Sb2Te3, recoiling Te atom, tetradymite structure, bonded to 3 Sb, 140-atom cell at 0 K, at r2SCAN+rVV10's lattice, kicked about 3° off [10-10], 64° from pointing at a bonded neighbour, on a line that passes 1.8 Å from the Sb atom 4.9 Å ahead, one trajectory after a recoil of 8.29 eV by r²SCAN (remark: not checked against measurements) → maximum potential energy along the trajectory relative to the perfect crystal 6.25 eV
ZnGaInO4, O recoil, layered, Ga/Zn-ordered structure, axes b < a < c, bonded to 1 Ga and 3 In, 182-atom cell at 0 K, kicked along [-1 0.76 0.51], 20° from pointing at a bonded neighbour, on a line that passes 0.8 Å from the In atom 2.1 Å ahead, one trajectory after a recoil of 29.7 eV by r2SCAN molecular dynamics (remark: may be off, as a trajectory didn't conserve energy well; may depend on the k-points and the cell's size) → potential energy increase ΔU with respect to the ideal lattice after 27.4 fs 11.69 eV, potential energy increase ΔU with respect to the ideal lattice after 42.07 fs 15.88 eV, potential energy increase ΔU with respect to the ideal lattice after 61.7 fs 17.14 eV, potential energy increase ΔU with respect to the ideal lattice after 93.06 fs 19.93 eV, potential energy increase ΔU with respect to the ideal lattice after 141.47 fs 18.65 eV, potential energy increase ΔU with respect to the ideal lattice after 207.82 fs 16.60 eV
AlAs (#216), Al recoil, 4-fold coordinated by As, 144 atoms in the cell, 0 K, knock-on direction ≈3° from [100] and 53° from an outward bond vector, As atom 4.3 Å ahead and 1.8 Å off that line, one run with recoil energy 24.8 eV by r2SCAN molecular dynamics → potential energy increase ΔU with respect to the ideal lattice after 3.39 fs 0.97 eV, potential energy increase ΔU with respect to the ideal lattice after 5.13 fs 2.03 eV, potential energy increase ΔU with respect to the ideal lattice after 7.81 fs 3.81 eV, potential energy increase ΔU with respect to the ideal lattice after 10.6 fs 5.08 eV, potential energy increase ΔU with respect to the ideal lattice after 16.37 fs 5.06 eV, potential energy increase ΔU with respect to the ideal lattice after 24.07 fs 5.51 eV
AlSb (F-43m), recoiling Sb atom, bonded to 4 Al, 144-atom cell at 0 K, kicked along [-0.2 -1 -0.57], 29° from pointing at a bonded neighbour, on a line that passes 1.3 Å from the Al atom 2.3 Å ahead, one trajectory after a recoil of 17.2 eV by HSE06 on r2SCAN geometries (remark: not checked against measurements) → maximum potential energy along the trajectory relative to the perfect crystal 14.91 eV
GaSb (#216), Sb recoil, 4-fold coordinated by Ga, 144 atoms in the cell, 0 K, knock-on direction ≈3° from [111] and 68° from an outward bond vector, Ga atom 4.5 Å ahead and 2.3 Å off that line, one run with recoil energy 11.9 eV by r2SCAN molecular dynamics → potential energy increase ΔU with respect to the ideal lattice after 78.29 fs 7.93 eV, potential energy increase ΔU with respect to the ideal lattice after 115.92 fs 8.64 eV, potential energy increase ΔU with respect to the ideal lattice after 175.92 fs 9.62 eV, potential energy increase ΔU with respect to the ideal lattice after 258.42 fs 9.75 eV, potential energy increase ΔU with respect to the ideal lattice after 385.92 fs 8.51 eV, potential energy increase ΔU with respect to the ideal lattice after 573.42 fs 7.72 eV
GaInAs2, In recoil, ZB with CuAu ordering, 4 As nearest neighbours, 144-atom cell, 0 K, PKA direction [1 0.68 -0.52], 62° off the nearest-neighbour bond, straight-line miss distance 1.3 Å at the As atom 4.7 Å ahead, single run at 10.9 eV by r2SCAN molecular dynamics → potential energy increase ΔU with respect to the ideal lattice after 7.84 fs 0.36 eV, potential energy increase ΔU with respect to the ideal lattice after 10.51 fs 0.58 eV, potential energy increase ΔU with respect to the ideal lattice after 15.95 fs 1.08 eV, potential energy increase ΔU with respect to the ideal lattice after 24.42 fs 1.78 eV, potential energy increase ΔU with respect to the ideal lattice after 33.28 fs 2.36 eV, potential energy increase ΔU with respect to the ideal lattice after 49.07 fs 3.53 eV